According to HSE06 on r2SCAN geometries, a Ga atom (bonded to 4 O at 1.80 to 1.91 Å) in a-InGaZnO$_{4}$ cooled at a rate of 270 × 10¹² K/s (quenched sample no. 4, free of defects) (remark: such values missed their lab check; a learned potential made the glass) has a quadrupole coupling C_Q of ⁷¹Ga of 22.1 MHz.